Simulation summary

ωB97M-V/SMD//B3LYP-D4 gives the cleavage of the Si–Si bond in the Si cluster model Si(OH)3-SiH2SiH3 by aqueous HF2⁻ (microsolvated by 3 extra waters, 1 mol/L etchant, associative route) (remark: this method missed its lab check) a ΔG‡ at 25 °C (maximum rise in G from the reactants or any prior minimum) of 51.3 kJ/mol, a log10 k (Eyring, per bond, k in s⁻¹, 25 °C, 1 M etchant) of 3.8 and a log10 of the dilute-limit bimolecular TST rate constant per bond in M⁻¹ s⁻¹ at 25 °C of 3.8.
r²SCAN-D4/SMD//B3LYP-D4 predicts that the aqueous cleavage of the Ti-N bond of Ti(OH)3-NHTi(OH)3 (a cluster model of the oxidised surface of a nitride of Ti) by NH2OH (by its O) (explicit solvation by 3 further H2O, 1 mol dm⁻³ etchant, mechanism in which the metal first coordinates the new ligand) (remark: this method missed its lab check; rough, as its top isn't a saddle; the metal has fewer neighbors than in many solids, so may react far more easily than its film; the metal may hold too few waters; ωB97M-V's barriers on metals are below measured ones; forms with a further bridge, which can be much lower, were left out) has a ΔG‡ at 25 °C (maximum rise in G from the reactants or any prior minimum) of 15.0 kJ/mol and a log10 k (Eyring, per bond, k in s⁻¹, 25 °C, 1 M etchant) of 10.2.
ωB97M-V/SMD//B3LYP-D4 predicts that the attack of aqueous HF2⁻ on the SiGe cluster model SiF3-Si(SiH3)(GeH3)2 with cleavage of the Si–Si bond (microsolvated by 3 extra waters, 1 mol/L etchant, associative route) (remark: this method missed its lab check; a lower path may exist) has a ΔG‡ at 25 °C (maximum rise in G from the reactants or any prior minimum) of 31.7 kJ/mol and a log10 k (Eyring, per bond, k in s⁻¹, 25 °C, 1 M etchant) of 7.2.
ωB97M-V/SMD//B3LYP-D4 gives the aqueous cleavage of the Si-Ge bond of SiH-Ge at a corner of a ten-atom cage cut from silicon and capped with H, as on a (111) face, with Si elsewhere (a cluster model of SiGe) by water (alt. to lowest path found, direct mechanism with no adduct intermediate, pure H₂O, 3 additional explicit H₂O) (remark: this method missed its lab check; rough, as a constrained structure stands in for a saddle; ωB97M-V's barriers for Ge and SiGe are far above those from measured etch rates) a ΔG‡ at 25 °C (maximum rise in G from the reactants or any prior minimum) of 127.4 kJ/mol.
ωB97M-V/C-PCM//B3LYP-D4 predicts that the oxidation by aqueous H2SO5 of the Si–Si bond in silicon modeled as a Si(SiH3)3–SiH3 cluster (concerted oxidation pathway, 3 extra explicit waters, 1 mol L⁻¹ pre-associated etchant) (remark: this method missed its lab check; another saddle is lower in this method) has a ΔG‡ at 25 °C (maximum rise in G from the reactants or any prior minimum) of 150.1 kJ/mol and a log₁₀(k_TST/s⁻¹) per bond (25 °C, [preassociated etchant] = 1 M) of -13.5.
PBE0-D3(BJ)/SMD//B3LYP-D4 predicts that the Si-N cleavage reaction in silicon nitride wet etching by aqueous OH⁻ (model cluster Si(OH)3-NHSiH3) (microsolvated by 6 extra waters, 1 mol/L etchant, associative route) (remark: this method missed its lab check; ωB97M-V's Si-N barriers are far below those from measured etch rates) has a ΔG‡ at 25 °C (maximum rise in G from the reactants or any prior minimum) of 65.3 kJ/mol and a log10 k (Eyring, per bond, k in s⁻¹, 25 °C, 1 M etchant) of 1.4.
ωB97M-V/C-PCM//B3LYP-D4 gives the aqueous-phase oxidation of GeH3-SiH3 at its Ge-Si bond by a peracetic acid/HF mixture (SiGe cluster model) (concerted oxidation pathway, 3 extra explicit waters, 1 mol L⁻¹ pre-associated etchant) (remark: this method missed its lab check; ωB97M-V's barriers for Ge and SiGe are far above those from measured etch rates) a ΔG‡ at 25 °C (maximum rise in G from the reactants or any prior minimum) of 132.5 kJ/mol and a log₁₀(k_TST/s⁻¹) per bond (25 °C, [preassociated etchant] = 1 M) of -10.4.
ωB97M-V/SMD//B3LYP-D4 predicts that Si-H bond oxidation by H2O2 in aqueous solution (Si cluster model SiH(SiH3)2-H) (1 extra explicit H2O, etchant concentration 1 mol/L, multi-step oxidative route) (remark: this method missed its lab check) has a ΔG‡ at 25 °C (maximum rise in G from the reactants or any prior minimum) of 154.7 kJ/mol, a log10 k (Eyring, per bond, k in s⁻¹, 25 °C, 1 M etchant) of -14.3 and a log10 of the dilute-limit bimolecular TST rate constant per bond in M⁻¹ s⁻¹ at 25 °C of -14.3.